DFT results

1. near-interface V_Ge in a SiO₂/Si₀.₇₅Ge₀.₂₅(110) stack (Si₀.₇₅Ge₀.₂₅ strained to the Si lattice), at a depth of 6.5 Å in the Si₀.₇₅Ge₀.₂₅ from interface 2, with 1 Ge + 3 Si as nearest neighbors: TASK (remark: one site in one model; includes a wider rearrangement of the stack; the same calculation in HSE06 missed its lab check) defect transition level (0/-1) above EV of Si₀.₇₅Ge₀.₂₅ 0.33 eV, defect transition level (-1/-2) above EV of Si₀.₇₅Ge₀.₂₅ 0.60 eV
2. Ge vacancy near the interface of pseudomorphic Si on Si0.75Ge0.25(001), 2.1 Å deep in Si₀.₇₅Ge₀.₂₅, measured from interface 1, 4-fold coordinated by Si: TASK (remark: one site in one model; one charge is only metastable; the same calculation in HSE06 missed its lab check) defect transition level (+2/+1) above EV of Si₀.₇₅Ge₀.₂₅ -0.29 eV